We ran HSE06+D3(BJ) on a substitutional niobium impurity at the vanadium site (Nb_{V}) in VTe2H (space group R3m) (1 in 13) and found that its calculated width of the largest electronic gap close to EF is 1.252 eV and its calculated E_LUMO − E_HOMO is 1.252 eV. When a neutral iron vacancy (V_{Fe}) (6-fold site) in YTi2Fe9 (space group R-3m) (36-atom cell, from the pure elements) is calculated with r2SCAN meta-GGA (remark: doubtful: a label or description may not fit the structure that was computed), the defect formation energy is 2.10 eV. We ran HSE06 hybrid DFT on Ag4Cd2Si2SeSTe6 (space group P1) and found that its volume per atom is 29.7 Å³/atom. When a neutral strontium vacancy (V_{Sr}) (site 2 of 2) in Sr4N2BrI (space group R-3m) (32-atom cell) is calculated with r2SCAN meta-GGA, the net spin magnetization integrated over the cell is 2 Bohr magnetons and the maximum atom-resolved spin moment is 0.615 Bohr magnetons. When KLa2MnO5 (space group Immm) is calculated with r²SCAN+rVV10, the volume per atom is 15.2 Å³/atom. When the (001) surface of Ti2NbGe6 (space group C222) (13.5 Å film) is calculated with HSEsol, the vacuum work function is 4.23 eV. We ran r2SCAN meta-GGA on a neutral rhodium vacancy (V_{Rh}) (4-fold site) in Sc2Rh5AlB2 (space group P4/mbm) (40-atom cell, from the pure elements) and found that its defect formation energy is 2.77 eV. When Ti2C (space group I41/amd) is calculated with GGA-PBEsol, the density of states within about 0.4 eV of the Fermi energy is 0.523 states/eV per atom. We ran r2SCAN meta-GGA on Hg substituting for Al in Ti3Al (space group P63/mmc) (1 in 12) and found that its energy of substitution is 1.09 eV. We ran GGA-PBEsol on a neutral Pt vacancy in TiPt (space group P4/mmm) (32-atom cell) and found that its density of states within about 0.4 eV of the Fermi energy is 1.029 states/eV per atom. We ran HSE06 hybrid DFT on the (010) surface of La5YSb6 (space group C2/m) (20.4 Å film) and found that its density of states within about 0.2 eV of the Fermi energy is 0.127 states/eV per atom. We ran SevenNet-l3i5+D3(BJ) (machine-learned potential) on a substitutional indium impurity at the strontium site (In_{Sr}) (4-fold site) in SrHfO3 (space group Cmcm) (1 in 8) and found that its energy of substitution is 4.89 eV. We ran r2SCAN meta-GGA on the (100) surface of dittmarite-type KH2NiPO5 (8.3 Å film) and found that its VBM depth below vacuum is 5.69 eV. We ran r²SCAN+D3(BJ)-ATM on Mg2VI6 (space group P-1) and found that its maximum atom-resolved spin moment is 2.796 Bohr magnetons. We ran PET-MAD-S 1.6 (machine-learned potential) on CaAuMg2Ga (space group Fmm2) and found that its bulk modulus B0 is 56 GPa. When a substitutional nitrogen impurity at the carbon site (N_{C}) in SnSi3CGe3 (space group Pmm2) (1 in 4) is calculated with r2SCAN meta-GGA, the density of states within about 0.4 eV of the Fermi energy is 0.146 states/eV per atom. We ran r2SCAN meta-GGA on InGaAl8As8Sb2 (space group C2) and found that its formation enthalpy is -0.50 eV/atom. When a neutral strontium vacancy (V_{Sr}) (site 2 of 2) in Sr3HfNb2O9 (space group P4/mmm) (30-atom cell) is calculated with GGA-PBEsol, the density of states within about 0.4 eV of the Fermi energy is 0.167 states/eV per atom. When Pb2Si4CGe5 (space group R3) is calculated with r2SCAN meta-GGA, the formation enthalpy is 0.34 eV/atom. We ran GGA-PBEsol on calcium-intercalated graphite (CaC6) and found that its formation enthalpy is -0.11 eV/atom. When TaRhNi4 (space group F-43m) is calculated with rev-vdW-DF2, the density of states within about 0.4 eV of the Fermi energy is 1.169 states/eV per atom. When the (110) surface of VW2Cr3 (space group P4/mmm) (4.2 Å film) is calculated with HSE06 hybrid DFT, the vacuum work function is 4.73 eV. We ran HSE12 on Sr7CaSb2As2 (space group Imma) (far pair) (remark: doubtful: it includes the strain energy of another functional's geometry) and found that its energy change ΔE on forming the pair from isolated defects is -0.048 eV. We ran r²SCAN+D3(BJ) on the (11-20) surface of Au3Ag2In4 (space group P3m1) (6.7 Å film) and found that its calculated electronic band gap is 0.00 eV.